According to PBE against the same structure, KNi2P2 in I4/mmm (compare: structure) has an energy with respect to the lower-energy polymorph reported for the trial (PBE) of 36 meV atom⁻¹. According to PBE against the same structure, potassium aurate in Immm (compare: structure) has an energy with respect to the lower-energy polymorph reported for the trial (PBE) of -25 meV atom⁻¹. According to PBE against the same structure, AlPO4 in Fddd (compare: structure) has an energy with respect to the lower-energy polymorph reported for the trial (PBE) of 2 meV atom⁻¹. According to PBE against the same structure, N2 Te1 Zr2 in I4/mmm (compare: structure) has an energy with respect to the lower-energy polymorph reported for the trial (PBE) of 75 meV atom⁻¹. At the PBE against the same structure level, ThSi2-type barium digermanide (compare: structure) shows an energy with respect to the lower-energy polymorph reported for the trial (PBE) of 27 meV atom⁻¹.